Computed values

We ran HSE06 + Boltzmann transport with a constant mean free path on B82-Zr2Al (P63/mmc) (r2SCAN-relaxed structure) (remark: not checked against measurements) and found that its [ρ(B) − ρ(0)]/ρ(0) (orbital, B ⊥ J, mean of three axes, Bλ = 100 T nm) is 0.83 %, its [ρ(B) − ρ(0)]/ρ(0) (orbital, B ⊥ J, mean of three axes, Bλ = 1000 T nm) is 30 %, its longitudinal orbital magnetoresistance Δρ/ρ at Bℓ = 100 T nm, averaged over three axes is 0.23 % and its longitudinal orbital magnetoresistance Δρ/ρ at Bℓ = 1000 T nm, averaged over three axes is 8.0 %. When La2InGe2 (P4/mbm) (r2SCAN-relaxed structure) is calculated with HSE06 + Boltzmann transport with a constant mean free path (remark: not checked against measurements), the [ρ(B) − ρ(0)]/ρ(0) (orbital, B ⊥ J, mean of three axes, Bλ = 100 T nm) is 1.2 %, the [ρ(B) − ρ(0)]/ρ(0) (orbital, B ⊥ J, mean of three axes, Bλ = 1000 T nm) is 33 %, the longitudinal orbital magnetoresistance Δρ/ρ at Bℓ = 100 T nm, averaged over three axes is 0.58 % and the longitudinal orbital magnetoresistance Δρ/ρ at Bℓ = 1000 T nm, averaged over three axes is 15 %.